First-principles data

We ran r2SCAN on ordered Hf₀.₅Zr₀.₅GeO₄ [Cm, monoclinic] (cell parameters taken from HfTiGe₂O₈) and found that its calculated direct band gap is 4.801 eV.
We ran HISS on In₅PN₂Sb₂ [C2/m, monoclinic] (remark: doubtful: it relaxed to a cell whose proportions differ from the given one's by over 8%) and found that its calculated band gap Eg is 0.00 eV.
We ran PBEsol on Zn₂SnSe₄ [I-4, tetragonal] (remark: without LO-TO splitting) and found that its highest optical phonon frequency at Γ is 238 cm-1.
We ran PBEsol on InAl6N7 [R3m] (+1% uniaxial strain along [0001], other dimensions held) (remark: without LO-TO splitting) and found that its highest optical phonon frequency at Γ is 843 cm-1.
When Ti₃GeO₈ [P-4m2, tetragonal] is calculated with r2SCAN, the maximum zone-centre phonon frequency ω_max of the modelled cell is 1038 cm-1.
We ran PBEsol on Na₂BeGeSe₃S [P1, triclinic] (biaxially strained by +1.5% in the (001) plane) and found that its average volume per atom is 23.3 Å³ per atom.
We ran SG4 on Sc₂MgSi₂ [P4/mbm, tetragonal] and found that its average volume per atom is 18.2 Å³ per atom.
When Mg2AuIn [P4/mmm] is calculated with PBEsol (remark: without LO-TO splitting), the highest optical phonon frequency at Γ is 267 cm-1.
When RbN₃ [I4/mcm, tetragonal] (cell parameters taken from CsN₃) is calculated with r2SCAN, the lowest q = 0 optical phonon frequency ν_opt (minus sign if imaginary) is 49.79 cm-1, the mean clamped-ion dielectric constant is 2.255, the polarization-averaged long-wavelength refractive index is 1.502 and the refractive index difference ne − no is -0.175.
When SrRhSn [P4/nmm] (+3% uniaxial strain along [110]) is calculated with AM05 (remark: doubtful: the result may owe much to the strain of another method's geometry), the DOS near EF (about ±0.2 eV) is 0.891 states/eV per atom.
When SnPbCdO₂Cl₂ [Cm, monoclinic] is calculated with rVV10, the compression modulus is 36 GPa.
When ordered NaTaSe₀.₅S₁.₅ [P3m1, trigonal] is calculated with SCAN+rVV10, the average volume per atom is 17.9 Å³ per atom.
When V₃InC₂ [P6₃/mmc, hexagonal] is calculated with HSE06, the single-crystal elastic constant C33 is 359.9 GPa, the single-crystal elastic constant C44 is 133.6 GPa, the ν (Hill average) is 0.224, the longitudinal wave speed cL in a polycrystal is 7.521 km/s, the polycrystalline transverse sound velocity is 4.486 km/s and the Debye temperature from elastic constants is 654.9 K.
We ran PET-MAD-S 1.6 (machine-learned potential) on FrTl₂NbSe₄ [I-42m, tetragonal] and found that its single-crystal elastic constant C44 is 2.68 GPa, its maximum zone-centre phonon frequency ω_max of the modelled cell is 313.0 cm-1 and its ν (Hill average) is 0.346.
We ran PET-MAD-S 1.6+D3(BJ) (machine-learned potential) on TlClBr2 [P1] and found that its compression modulus is 13 GPa.
When ScNi₄Cu [F-43m, cubic] is calculated with WC, the calculated band gap Eg is 0.00 eV.
We ran DD-PBE0 on LiCuHfBr6 [R3] (+0.75% shear strain between [1-100] and [0001]) and found that its calculated band gap Eg is 4.03 eV.
When BaCrNiAs₂ [I-4m2, tetragonal] (at 4 GPa) is calculated with r2SCAN (remark: doubtful), the average volume per atom is 20.0 Å³ per atom.
When K₂Ca₂BiAs [P4mm, tetragonal] is calculated with rMS-RPBEl, the calculated direct band gap is 1.242 eV.
When ordered ZnS₀.₅Te₀.₅ [R3m, rhombohedral] (strained +3.6% in shear between [0001] and [1-100]) is calculated with r2SCAN (remark: without LO-TO splitting), the highest optical phonon frequency at Γ is 326 cm-1.
When Sb4O2S2TeSe [Cm] (+2% uniaxial strain along [010]) is calculated with r2SCAN+D3(BJ), the longest S bond length in the first coordination shell is 2.433 angstrom and the avg. transverse strain εT is -0.364 %.
We ran r2SCAN on NiPdZn2As2 [P-4m2] and found that its average volume per atom is 16.1 Å³ per atom.
We ran PBEsol on Zr₂MoRh [Fm-3m, cubic] and found that its electron-phonon resistivity at 300 K is 16.1 μΩ-cm.
When BeCd₃S₂Se₂ [R3m, rhombohedral] is calculated with r2SCAN, the effective mass of electrons is 0.16 m0.